Simulation summary

compound	case	theory	remark	result
HCOO on the dmpd-covered Ru(10$\bar{1}$5) surface (1.2 dmpd nm⁻²)	1.69 nm² cell, dmpd: 2,4-dimethylpentadienyl	rev-vdW-DF2	this method missed its lab check on clean surfaces	formation energy (against H2O(g), CH4(g) and H2(g)) 0.11 eV
an O vacancy near the interface of SiO2 on Si3N4 (model 2)	3.2 Å into the amorphous SiO2 from interface 1, at a site bonded to 2 Si, Fermi level at the VBM of amorphous Si3N4, against O2 molecules	r2SCAN meta-GGA	one site in one model; not checked against measurements	formation energy (charge +2) 6.92 eV; formation energy (charge +1) 7.02 eV; formation energy (charge 0) 5.84 eV; formation energy (charge -1) 9.17 eV
As vacancy near the interface of In$_{0.5}$Al$_{0.5}$As strained in-plane to the In$_{0.5}$Ga$_{0.5}$As(001) lattice	0.7 Å into the In0.5Ga0.5As from interface 1, at a site bonded to 1 Al + 1 Ga + 2 In, Fermi level at the VBM of In0.5Ga0.5As, against grey As	HISS	one site in one model; not checked against measurements	formation energy (charge +3) 2.83 eV; formation energy (charge +2) 2.99 eV; formation energy (charge +1) 2.58 eV; formation energy (charge 0) 3.56 eV; formation energy (charge -1) 4.54 eV; formation energy (charge -2) 5.98 eV
atomic C coadsorbed with 9.4 preadsorbed CO per nm² on Rh(211)	surface cell area 1.07 nm²	r2SCAN+rVV10//rev-vdW-DF2	the same calculation in rev-vdW-DF2 missed its lab check on clean surfaces; the slab's lower magnetic state isn't used	formation energy (against CH4(g) and H2(g)) 1.28 eV; change in adsorption energy from the clean surface (positive if weaker) 0.35 eV
O interstitial defect in the vicinity of the monoclinic HfO$_{2}$(001)/a-SiO$_{2}$ interface	2.1 Å into the monoclinic HfO2 from interface 1, bonded to 1 O at charge +2, bonded to 1 Hf + 2 Si at charge -2, Fermi level at the VBM of monoclinic HfO2, against O2 molecules	r2SCAN meta-GGA	one site in one model; its depth differs with its charge; not checked against measurements	formation energy (charge +1) 0.19 eV
C$_{2}$H$_{5}$ adsorbed on the Ir(111) surface precovered with 7.8 × 10^14 Cl atoms/cm²	surface cell area 1.03 nm²	rev-vdW-DF2	this method missed its lab check on clean surfaces; the layer rearranges into a higher form than its reference, and a lower one may exist; the search may have missed a lower arrangement of the layer	formation energy (against CH4(g) and H2(g)) 1.58 eV; change in adsorption energy from the clean surface (positive if weaker) 0.80 eV
interstitial H near the interface of Hf0.5Zr0.5O2/SiO2 on Si(001)	0.7 Å into the amorphous SiO2 from interface 2, the first interface of SiO2 with Hf0.5Zr0.5O2, bonded to 1 O at charge +1, bonded to 1 Hf at charge -1, Fermi level at the VBM of Si, against H2 molecules	HSE06 hybrid DFT	one site in one model; the H stays a proton, with its electrons on the stack's own atoms; not checked against measurements	formation energy (charge 0) 2.14 eV
adsorbed CH$_{2}$ on the silicon-terminated (111) surface of NiSi$_{2}$ already bearing 5.2 CH$_{3}$ per square nanometer	surface cell area 1.15 nm²	RPBE//rev-vdW-DF2	the same calculation in rev-vdW-DF2 missed its lab check on clean surfaces	formation energy (against CH4(g) and H2(g)) 1.68 eV; change in adsorption energy from the clean surface (positive if weaker) 0.23 eV
interstitial F in amorphous In-Ga-Zn-O with an In:Ga:Zn atomic ratio of 5:1:6	site where it relaxes to a fluoride ion in the -1 charge state, F coordinated to two Zn (2.07, 2.11 Å) and one In (2.19 Å), Fermi level at the CBM, referenced to ½F$_{2}$	HSE06 (relaxed in HSE06)	a learned potential made the glass; not checked against measurements; one site in one model	formation energy (charge -1) -3.19 eV
a-HfO$_{2}$/a-Al$_{2}$O$_{3}$ interface with a nearby oxygen vacancy	depth 4.1 Å from interface 1 into amorphous HfO$_{2}$, site bonded to 3 Hf, E$_{F}$ at VBM(a-HfO$_{2}$), relative to gas-phase O$_{2}$ molecules	HISS	one site in one model; not checked against measurements	formation energy (charge +1) 3.14 eV; formation energy (charge 0) 7.23 eV; formation energy (charge -1) 12.84 eV; formation energy (charge -2) 18.62 eV
atomic N coadsorbed with 3.6 preadsorbed PF$_{3}$ per nm² on Mo(110)	surface cell area 1.12 nm²	rev-vdW-DF2	this method missed its lab check on clean surfaces	formation energy (against NH3(g) and H2(g)) -0.94 eV; change in adsorption energy from the clean surface (positive if weaker) 0.00 eV
interstitial C near the SiO$_{2}$ interfaces with the +c and −c polar faces of 4H-SiC (interface model 3)	4.8 Å into the amorphous SiO2 from interface 1, the Si face, (0001), of 4H-SiC against SiO2, bonded to 1 O + 1 Si at charge +2, bonded to 1 O + 2 Si at charge -2, Fermi level at the VBM of 4H-SiC, against graphite	HISS	one site in one model; includes a wider rearrangement of the stack; its depth differs with its charge; not checked against measurements	formation energy (charge +1) 4.21 eV; formation energy (charge -1) 8.12 eV
Al(CH$_{3}$) adsorbed on the P-precovered (5.9 nm⁻²), Al/Rh-terminated RhAl(110) surface	surface cell area 1.01 nm²	rev-vdW-DF2	this method missed its lab check on clean surfaces; the surface itself rearranges	formation energy (against Al(s), CH4(g) and H2(g)) -0.97 eV; change in adsorption energy from the clean surface (positive if weaker) -0.01 eV
N on O's site in amorphous In-Ga-Zn oxide (In:Ga:Zn = 1:1:4)	at an O site originally bonded to Ga at 1.83 Å, Zn at 1.98 Å, In at 2.05 Å, Fermi level at the conduction band minimum, against ½N2 and ½O2	r2SCAN meta-GGA	a learned potential made the glass; not checked against measurements, and a related check on crystals missed; one site in one model; includes a lasting rearrangement of the glass	formation energy (charge +1) 4.80 eV
V_O near the Al$_{2}$O$_{3}$/In$_{0.5}$Ga$_{0.5}$As(110) interface	0.8 Å into the amorphous Al2O3 from interface 2, the lower (110) face of In0.5Ga0.5As against Al2O3, at a site bonded to 2 Al + 1 Ga, Fermi level at the VBM of In0.5Ga0.5As, against O2 molecules	r2SCAN meta-GGA	one site in one model; not converged with the cell's size; not checked against measurements	formation energy (charge -2) 7.39 eV
CH2C(CH)N adsorbed on Co/Si-terminated CoSi2(110)	-	optB88-vdW//rev-vdW-DF2	the same calculation in rev-vdW-DF2 missed its lab check	formation energy (against CH4(g), NH3(g) and H2(g)) 2.52 eV
Zr(CH3O)(MeCp)(CH3) adsorbed on Si-terminated ZrSi2(021) (axes c < a < b)	-	optB88-vdW//rev-vdW-DF2	the same calculation in rev-vdW-DF2 missed its lab check	formation energy (against Zr(s), CH4(g), H2O(g) and H2(g)) 3.45 eV
adsorbed H atom on Si-terminated tetragonal WSi$_{2}$(112) in the presence of preadsorbed N (7.2 atoms nm⁻²)	surface cell area 1.24 nm²	rev-vdW-DF2	this method missed its lab check on clean surfaces; the surface itself rearranges	formation energy (against H2(g)) -0.57 eV; change in adsorption energy from the clean surface (positive if weaker) 0.00 eV
silicon vacancy near the interface of SiO$_{2}$ with the (001) surface of relaxed Si$_{0.5}$Ge$_{0.5}$	0.8 Å into the Si0.5Ge0.5 from interface 2, at a site bonded to 1 Ge + 2 O + 1 Si, Fermi level at the VBM of Si0.5Ge0.5, against Si	HSE06 hybrid DFT	one site in one model; the defect moves or rebonds away from this site; not checked against measurements	formation energy (charge -1) 2.98 eV; formation energy (charge -2) 3.61 eV
near-interfacial oxygen vacancy in the HfO$_{2}$/Ge(001) system	0.4 Å into the amorphous HfO2 from interface 1, the upper (001) face of Ge against HfO2, at a site bonded to 2 Ge + 1 Hf, Fermi level at the VBM of Ge, against O2 molecules	HSE06 hybrid DFT	one site in one model; includes a wider rearrangement of the stack; not checked against measurements	formation energy (charge -1) 4.11 eV
interstitial O near the interface of Al2O3 on Al0.25Ga0.75N(0001)	5.9 Å into the Al0.25Ga0.75N from interface 1, the Ga face, (0001), of Al0.25Ga0.75N against Al2O3, bonded to 1 Al + 3 Ga at charge +2, bonded to 1 Al + 2 Ga at charge -2, Fermi level at the VBM of Al0.25Ga0.75N, against O2 molecules	HISS	one site in one model; its depth differs with its charge; not checked against measurements	formation energy (charge -2) 8.23 eV
interstitial O in amorphous InGaZnO4 (cooled at 270 K/ps)	at a site where it rests at charge 0 as a peroxide ion, with O bonded to Zn at 2.01 Å, Zn at 2.05 Å, In at 2.34 Å, and O bonded to Zn at 2.06 Å, Ga at 2.14 Å, Fermi level at the conduction band minimum, against ½O2	HSE06 (relaxed in HSE06)	a learned potential made the glass; not checked against measurements, and a related check on crystals missed; one site in one model; includes a lasting rearrangement of the glass	formation energy (charge 0) 0.84 eV
a-La$_{2}$O$_{3}$/a-SiO$_{2}$ interface with a nearby oxygen vacancy	depth 4.1 Å from interface 1 into amorphous La$_{2}$O$_{3}$, site bonded to 4 La, E$_{F}$ at VBM(a-La$_{2}$O$_{3}$), relative to gas-phase O$_{2}$ molecules	HSE06 hybrid DFT	one site in one model; not checked against measurements	formation energy (charge +1) 1.98 eV
CH$_{3}$N(C)CHCH(O)N(CH$_{2}$)CH$_{3}$ adsorbed on the Co(0001) surface	-	RPBE//rev-vdW-DF2	the same calculation in rev-vdW-DF2 missed its lab check	formation energy (against CH4(g), NH3(g), H2O(g) and H2(g)) 10.86 eV
interstitial H near the interface of Si2N2O on Si(001)	4.5 Å into the amorphous Si2N2O from interface 2, bonded to 1 N at charge +1, bonded to 1 N at charge -1, Fermi level at the VBM of Si, against H2 molecules	r2SCAN meta-GGA	one site in one model; not checked against measurements	formation energy (charge 0) 2.54 eV
Cu(CH3N(CH3)CH2C(CH3)O) adsorbed on Al/Cu-terminated θ-CuAl2(101)	-	RPBE//rev-vdW-DF2	the same calculation in rev-vdW-DF2 missed its lab check	formation energy (against Cu(s), CH4(g), H2O(g), NH3(g) and H2(g)) 6.00 eV
H_i close to the Si(111)–SiO$_{2}$ boundary	9.0 Å deep on the Si side of interface 2, 2 Si bonds for q = +1, 1 Si bonds for q = -1, E$_{F}$ = E$_{VBM}$(Si), μ from H$_{2}$ molecules	HISS	one site in one model; not checked against measurements	formation energy (charge +1) 0.68 eV; formation energy (charge 0) 1.88 eV; formation energy (charge -1) 2.85 eV
atomic Si adsorbed on Si-terminated C54-TiSi2(111) precovered with 8.8 Si per nm²	surface cell area 1.82 nm²	RPBE//rev-vdW-DF2	the same calculation in rev-vdW-DF2 missed its lab check on clean surfaces; the search may have missed a lower arrangement of the layer	formation energy (against SiH4(g) and H2(g)) 0.05 eV
SiH$_{2}$CH$_{3}$ adsorbed on Ni-terminated δ-Ni$_{2}$Si(100) (axes b < a < c) precovered with 13.4 Si per nm²	surface cell area 1.05 nm²	optB88-vdW//rev-vdW-DF2	the same calculation in rev-vdW-DF2 missed its lab check on clean surfaces; the surface itself rearranges	formation energy (against CH4(g), SiH4(g) and H2(g)) -0.75 eV; change in adsorption energy from the clean surface (positive if weaker) 0.78 eV
vacant oxygen site near the boundary between the HfO$_{2}$ overlayer and indium-terminated InP(001)	1.2 Å into the amorphous HfO2 from interface 1, the upper cation-terminated (001) face of InP against HfO2, at a site bonded to 2 Hf + 1 In, Fermi level at the VBM of InP, against O2 molecules	r2SCAN meta-GGA	one site in one model; not checked against measurements	formation energy (charge +1) 3.86 eV; formation energy (charge 0) 4.54 eV
O vacancy near the amorphous SiO$_{2}$/β-Ga$_{2}$O$_{3}$(010) interface	5.3 Å into the β-Ga2O3 from interface 1, at a site bonded to 3 Ga, Fermi level at the VBM of β-Ga2O3, against O2 molecules	HSE06 hybrid DFT	one site in one model; not checked against measurements	formation energy (charge +2) -1.19 eV; formation energy (charge +1) 2.05 eV; formation energy (charge 0) 4.60 eV
atomic Si adsorbed on Si-terminated MnP-type RhSi(011) (axes b < a < c) precovered with 12.6 Si per nm²	1.58 nm² cell	r2SCAN+rVV10//rev-vdW-DF2	the same calculation in rev-vdW-DF2 missed its lab check on clean surfaces; the surface itself rearranges; the search may have missed a lower arrangement of the layer	formation energy (against SiH4(g) and H2(g)) -0.13 eV; change in adsorption energy from the clean surface (positive if weaker) 0.33 eV